Calculations on orthorhombic V2AlZn5 (C222) with BLYP (remark: doubtful: it includes the strain energy of another functional's geometry) yield an energy relative to the composition-weighted average of VAl3 and VZn3 in their I4/mmm forms of 31.38 meV/atom.